DFT results

Crystal, Symmetry, Case, Functional, Result
WMo, Cmmm, "(010) surface, 9.0 Å film", PET-OMAD-S (machine-learned potential), surface energy 3.23 J/m2
Ge1 Sn1, "P-3m1, No. 164", -, r²SCAN, lattice constant a 4.306 Å; lattice constant c 7.223 Å